DFT results

CaLa2ZnN in P4/mmm was studied in r²SCAN+rVV10, where its bare Drude plasma energy equals 3.70 eV, its lowest of the three principal unscreened plasma energies equals 3.56 eV, its ħω of the lowest plasmon equals 7.58 eV, its fraction of incident sunlight absorbed by an opaque specimen equals 49 %, its visible light transmission (VLT) through a 10 nm film equals 36 % and its width of the hyperbolic region equals 0.00 eV.
LaPdBi in P63/mmc was studied in r²SCAN+rVV10, where its free-carrier plasma frequency equals 0.99 eV, its square root of the mean-square Fermi velocity equals 2.90 ×10⁵ m/s, its bulk resistivity × electron mean free path equals 181 ×10⁻¹⁶ Ω m², its ωp,min equals 0.60 eV, its maximum plasma frequency equals 1.13 eV and its figure of merit ρλ along the optimal transport axis equals 144 ×10⁻¹⁶ Ω m².